Calculated properties

H-covered Si(100)-(2×1) at 1 ML (one H per dimer atom), reaction Si-H* + SiH2(NEt2)2 → Si-SiH2(NEt2)* + HNEt2 (ligand exchange on a hydrogen-ended surface), 1.18 nm² cell | r2SCAN+rVV10 | d_Si-Si (new bond, final state) 2.34 Å